Simulation summary

BaTiO3 in P4mm, no. 99, tetragonal perovskite structure, in tension along [100], other stresses relaxed by r2SCAN (remark: in r2SCAN the structure is unstable, or nearly so, even before it's strained) => dilatation at 30% applied strain in tension 17.0 %, dilatation at 32.5% applied strain in tension 18.9 %